rev-vdW-DF2 run on Mg₂Cu₃ZnO₆ (Pm) (remark: doubtful: a missing or small moment may come from starting with too little spin, or none) finished: density of states within about 0.4 eV of the Fermi level = 0.287 states/eV per atom